NbWSe₄ (C2/m), sheet, 2L | DFT (r2SCAN) | work function: 5.54 eV